Bismuth at the tin position (Bi_Sn) in rutile tin dioxide (most stable configuration of each charge state) was studied in DD-r2SCAN (remark: not checked against measurements), where its transition level above valence band (0/-1) equals 3.28 eV, its pressure coefficient of the transition level's height above the valence band (0/-1) equals 39 meV/GPa and its pressure coefficient of the transition level's depth below the conduction band (0/-1) equals 14 meV/GPa.